tetragonal VW₃Pd₂ [P4mm, No. 99] / PET-OMat-S (machine-learned potential) / θD from elastic constants: 257.8 K